WC-type niobium nitride, -3% uniaxial strain along [11-20], other dimensions held; PBEsol (remark: without LO-TO splitting); top zone-centre optical mode 574 cm-1